Simulation summary

r2SCAN meta-GGA gives a (11-20) slab of RbMgCrBr6 (space group P312) (thickness t = 10.0 Å) a surface energy of 0.24 J/m2. DFT (PBEsol) gives a (100) slab of dinickel silicide (space group P4/nmm) (thickness t = 8.5 Å) a surface energy of 2.13 J/m2. HSE06 hybrid DFT predicts that a (101) slab of Zr2Ni2Au (space group P4/mbm) (thickness t = 10.4 Å) (remark: doubtful: it includes the strain energy of another functional's geometry) has a surface energy of 2.00 J/m2. DFT (PBEsol) gives a (10-10) slab of PtTe (space group P63/mmc) (thickness t = 7.3 Å) a surface energy of 0.47 J/m2.